Computed values

At the HSE06 level, yttrium selenide fluoride (YSeF) (P6₃/mmc) shows an energy of formation of -3.11 eV per atom.
At the MS0 level, ordered K₀.₅Li₀.₅NbO₃ (Amm2) shows an energy of formation of -2.70 eV per atom.
According to HSE06, GaAl5P5As (P3m1) has an energy of formation of -0.67 eV per atom.
According to PBEsol, YPd (Pm-3m) has an energy of formation of -0.86 eV per atom. Experimentally, YPd (phase not stated) has a formation enthalpy of -0.984 eV/atom (298 K, high temperature calorimetry).
At the r2SCAN level, CaPtSe₃ (P6₃/mmc) shows an energy of formation of -0.80 eV per atom.
At the MACE-MPA-0 (machine-learned potential) level, BePb₄S₅ (R3̄m) shows an energy of formation of -0.39 eV per atom.
According to HSE06, As₂CrSe₆ (R3) (remark: doubtful: it includes the strain energy of another functional's geometry) has an energy of formation of -0.14 eV per atom.
According to PBEsol, CuAlSnSe4 (I-4) has an energy of formation of -0.48 eV per atom.
According to HSE06, Br₆GaY (Fm3̄m) has an energy of formation of -1.32 eV per atom.
According to SOGGA, Ni₃PtS₆ (R3̄) (R3̄ configuration, 50% heteroatomic pairs) (remark: doubtful: it includes the strain energy of another functional's geometry) has an energy of formation of -0.37 eV per atom.
At the r2SCAN level, C₂HfSi (R3m) shows an energy of formation of -0.23 eV per atom.
According to PBEsol, BaO₉Sc₄Sr₂ (R3̄m) has an energy of formation of -3.34 eV per atom.
At the SevenNet-l3i5 (machine-learned potential) level, O₄TaTi (P2/c) shows an energy of formation of -2.86 eV per atom.
According to r2SCAN, Mo4Co2CuNi (Pmm2) has an energy of formation of 0.16 eV per atom.
At the rMS-RPBEl level, Ba3As2Sb (P-62m) shows an energy of formation of -1.10 eV per atom.
At the r2SCAN level, AlAsB₂N₂ (P3m1) shows an energy of formation of -0.48 eV per atom.
According to PBEsol, C₄Hf₅S (R3̄m) has an energy of formation of -1.13 eV per atom.
According to PET-OMat-S (machine-learned potential), Al₂Au₂Li₂Sr (R3̄m) has an energy of formation of -0.48 eV per atom.
At the PBEsol level, BIr₆Ti₂ (Fm3̄m) shows an energy of formation of -0.70 eV per atom.
At the RPA@r²SCAN level, PdPt₂Ta₃ (P4/mmm) shows an energy of formation of -0.54 eV per atom.
According to RPA@r²SCAN, CHf₂ (P3̄m1) has an energy of formation of -0.68 eV per atom.
At the LDA level, In4N2AsSb (Pmm2) shows an energy of formation of 0.08 eV per atom.
According to LDA, AsCr₂Te₆ (P3̄1m) has an energy of formation of -0.06 eV per atom.
According to LAK, Na2TlPO4 (I-42m) has an energy of formation of -2.22 eV per atom.